Task: estimate the a hydrogen-like model (on r²SCAN+rVV10's band mass) result for phosphorus on the sulfur site in irarsite (IrAsS) (P2$_1$3, no. 198) (remark: a hydrogen-like estimate).
Answer: acceptor transition level relative to the valence band maximum 0.03 eV and min(E$_T$ − E$_V$, E$_C$ − E$_T$) for the deepest defect level 0.03 eV

Task: estimate the r²SCAN, against HSE06's band edges result for a silver vacancy defect in Ag$_2$BiCl$_2$F$_3$ (P-1, no. 2) (remark: relaxed again to a c axis 7% shorter than its try's).
Answer: acceptor transition level relative to the valence band maximum 0.98 eV and min(E$_T$ − E$_V$, E$_C$ − E$_T$) for the deepest defect level 0.98 eV

Q: What does r²SCAN, against HSE06's band edges give for nitrogen on the oxygen site in Cu$_5$AuGa$_2$Al$_4$O$_{12}$ (P2/m, no. 10)?
A: The acceptor transition level relative to the valence band maximum is 0.15 eV and the min(E$_T$ − E$_V$, E$_C$ − E$_T$) for the deepest defect level is 0.15 eV.

Q: What does r²SCAN, against HSE06's band edges give for Na on Cd's site in CsLaCdTe3 (Cmcm)?
A: The acceptor transition level relative to the valence band maximum is 0.42 eV and the min(E$_T$ − E$_V$, E$_C$ − E$_T$) for the deepest defect level is 0.42 eV.

Q: What does r²SCAN, against HSE06's band edges give for beryllium on the aluminum site in chalcopyrite lithium aluminum telluride?
A: The acceptor transition level relative to the valence band maximum is 0.69 eV and the min(E$_T$ − E$_V$, E$_C$ − E$_T$) for the deepest defect level is 0.69 eV.

Task: estimate the r²SCAN, against HSE06's band edges result for P on S's site in LiAgZnGaAlS5 (P21).
Answer: acceptor transition level relative to the valence band maximum 1.16 eV, min(E$_T$ − E$_V$, E$_C$ − E$_T$) for the deepest defect level 1.16 eV, acceptor-related emission peak energy 1.95 eV and defect capture barrier E$_b$ (classical) 3.16 eV

Task: estimate the a hydrogen-like model (on r²SCAN+rVV10's band mass) result for sodium on the tin site in Sn$_2$TeI$_2$ (R-3m, no. 166) (remark: a hydrogen-like estimate).
Answer: acceptor transition level relative to the valence band maximum 0.00 eV and min(E$_T$ − E$_V$, E$_C$ − E$_T$) for the deepest defect level 0.00 eV

Task: estimate the r²SCAN, against HSE06's band edges result for P on S's site in KCuZnTiS4 (Ama2).
Answer: acceptor transition level relative to the valence band maximum 0.80 eV, min(E$_T$ − E$_V$, E$_C$ − E$_T$) for the deepest defect level 0.80 eV, acceptor-related emission peak energy 1.70 eV and defect capture barrier E$_b$ (classical) 1.96 eV

Task: estimate the r²SCAN+rVV10, against HSE06's band edges result for beryllium on the aluminum site in CsAlTe$_2$ (I-42d, no. 122).
Answer: acceptor transition level relative to the valence band maximum 0.65 eV and min(E$_T$ − E$_V$, E$_C$ − E$_T$) for the deepest defect level 0.65 eV

Q: What does r²SCAN, against HSE06's band edges give for aluminum on the silicon site in AgInSi$_2$O$_6$ (C2/c, no. 15)?
A: The acceptor transition level relative to the valence band maximum is 1.83 eV and the min(E$_T$ − E$_V$, E$_C$ − E$_T$) for the deepest defect level is 1.83 eV.

Q: What does r²SCAN, against HSE06's band edges give for Ca on La's site in La2SiO4Te (Pbcm)?
A: The acceptor transition level relative to the valence band maximum is 0.49 eV, the min(E$_T$ − E$_V$, E$_C$ − E$_T$) for the deepest defect level is 0.49 eV and the defect capture barrier E$_b$ (classical) is 1.19 eV.

Q: What does r²SCAN+rVV10, against HSE06's band edges give for lithium on the beryllium site in BePdI$_4$ (Ibam, no. 72) (remark: relaxed again to a volume 11% smaller than its try's)?
A: The acceptor transition level relative to the valence band maximum is 0.90 eV and the min(E$_T$ − E$_V$, E$_C$ − E$_T$) for the deepest defect level is 0.90 eV.

Task: estimate the r²SCAN, against HSE06's band edges result for boron on the silicon site in AgInSiS$_4$ (I-4, no. 82).
Answer: acceptor transition level relative to the valence band maximum 0.78 eV, min(E$_T$ − E$_V$, E$_C$ − E$_T$) for the deepest defect level 0.78 eV, acceptor-related emission peak energy 1.44 eV and defect capture barrier E$_b$ (classical) 0.76 eV

Q: What does r²SCAN, against HSE06's band edges give for lithium on the zinc site in wurtzite zinc oxide?
A: The acceptor transition level relative to the valence band maximum is 0.36 eV and the min(E$_T$ − E$_V$, E$_C$ − E$_T$) for the deepest defect level is 0.36 eV.

Task: estimate the r²SCAN+rVV10, against HSE06's band edges result for lithium on the beryllium site in ordered ZnBeSe$_{0.5}$S$_{1.5}$ (P2$_1$, no. 4).
Answer: acceptor transition level relative to the valence band maximum 0.39 eV and min(E$_T$ − E$_V$, E$_C$ − E$_T$) for the deepest defect level 0.39 eV

Task: estimate the a hydrogen-like model (on r²SCAN's band mass) result for Cu vacancy in LaCu3S3 (Pnma) (remark: a hydrogen-like estimate).
Answer: acceptor transition level relative to the valence band maximum 0.01 eV and min(E$_T$ − E$_V$, E$_C$ − E$_T$) for the deepest defect level 0.01 eV